Calculated properties

Q: What does r²SCAN, against HSE06's band edges give for a Cu-on-Zn substitution (Cu_Zn) in orthorhombic AlPSeZn (space group Pmn21)?
A: The Cu acceptor level above the valence band maximum is 0.90 eV and the depth ΔE of the deepest defect level from the closer of Ec and Ev is 0.90 eV.